Crystal; Space group; System; Theory; Remark; Result
GaAlSeS; P3m1; neutral S-on-Se antisite, 36-atom cell; HSE06+D3(BJ); -; "calculated widest gap near the Fermi level 2.112 eV; calculated gap between filled and empty levels 2.112 eV"
Co2Pt3Ni4; C2/m, #12; -; r2SCAN+rVV10; doubtful: it includes the strain energy of another functional's geometry; energy of formation -0.1 eV/atom
L12 TaIr3; Pm-3m; Fe substituting for Ir, 1 in 24; MS-PBEl; -; density of states within about 0.4 eV of the Fermi level 0.417 states/eV per atom
LaYAgAl; P4mm; (110) surface, 7.6 Å film; PBEsol; -; work function 3.2 eV